ordered Na0.5Li0.5NbO3 in R3 (ε_biax = -1% in the (0001) plane) was studied in CHGNet 0.3.0 (machine-learned potential), where its energy relative to the unstrained cell equals 1.044 meV/atom and its mean in-plane stress, positive in tension equals -1.399 GPa.
ordered Sn0.75Ge0.25O2 in Pmmm (under +1.5% shear between [001] and [010]) was studied in PET-OMat-S (machine-learned potential), where its energy relative to the unstrained cell equals 0.263 meV/atom and its shear stress equals 0.542 GPa.
Within PET-OMAD-S (machine-learned potential), zinc-blende beryllium selenide (uniaxial [110] strain of +1%) is found to have an energy relative to the unstrained cell of 0.623 meV/atom and a uniaxial stress, positive in tension of 1.227 GPa.
Ni2GeSi in P21/m (-1.2% uniaxial strain along [100]) was studied in PBEsol (remark: doubtful), where its energy relative to the unstrained cell equals 1.067 meV/atom.
Within MACE-MPA-0 (machine-learned potential), Gd2EuO3 in Imm2 (uniaxial [100] strain of +4.5%) is found to have an energy relative to the unstrained cell of 9.545 meV/atom and a uniaxial stress, positive in tension of 3.397 GPa.
WGeSi in Cmcm (+2% equibiaxial strain in (010), other strain components zero) was studied in PBE, where its energy relative to the unstrained cell equals 15.52 meV/atom and its mean in-plane stress, positive in tension equals 8.719 GPa.
Zr3NbC4 in R-3m (ε_biax = -0.5% in the (0001) plane) was studied in PET-OMAD-S (machine-learned potential), where its energy relative to the unstrained cell equals 0.836 meV/atom and its mean in-plane stress, positive in tension equals -2.217 GPa.
WMoS2Se2 in P-6m2 (-0.5% biaxial strain in the (0001) plane) was studied in r2SCAN+D3(BJ)-ATM, where its energy relative to the unstrained cell equals 0.809 meV/atom and its mean in-plane stress, positive in tension equals -1.347 GPa.